Within PBEsol (partly with r2SCAN force constants) + T-matrix and Boltzmann transport, vanadium on the indium site in zinc blende InP in F-43m (charge state 0, 2 unpaired spins, defect concentration 1e20 cm⁻³) (remark: the same calculation in r2SCAN missed its lab check; leaves out scattering by the defect's spin or reorientation) is found to have an average inverse relaxation time for phonon-defect scattering at 0.5 THz (force-constant change ΔK only) of 0.021 ns⁻¹, an average inverse relaxation time for phonon-defect scattering at 1 THz (force-constant change ΔK only) of 0.68 ns⁻¹, an average inverse relaxation time for phonon-defect scattering at 1.5 THz (force-constant change ΔK only) of 8.7 ns⁻¹, an average inverse relaxation time for phonon-defect scattering at 2 THz (force-constant change ΔK only) of 37 ns⁻¹ and an average inverse relaxation time for phonon-defect scattering at 3 THz (force-constant change ΔK only) of 1.9 ns⁻¹.
Within PBEsol (partly with r2SCAN force constants) + T-matrix and Boltzmann transport, magnesium on the carbon site in 4H-SiC in P6_3mc (polytype 4H, Mg relaxed away from the quasi-cubic C position, resembling a vacancy–interstitial pair, 1×10²⁰ neutral defects per cm³) (remark: the same calculation in r2SCAN missed its lab check; from a small supercell, whose images affect the defect strongly) is found to have an average inverse relaxation time for phonon-defect scattering at 2 THz (force-constant change ΔK only) of 0.91 ns⁻¹, an average inverse relaxation time for phonon-defect scattering at 3 THz (force-constant change ΔK only) of 6.1 ns⁻¹, an average inverse relaxation time for phonon-defect scattering at 4 THz (force-constant change ΔK only) of 36 ns⁻¹, an average inverse relaxation time for phonon-defect scattering at 6 THz (force-constant change ΔK only) of 190 ns⁻¹, an average inverse relaxation time for phonon-defect scattering at 8 THz (force-constant change ΔK only) of 200 ns⁻¹ and an average inverse relaxation time for phonon-defect scattering at 12 THz (force-constant change ΔK only) of 220 ns⁻¹.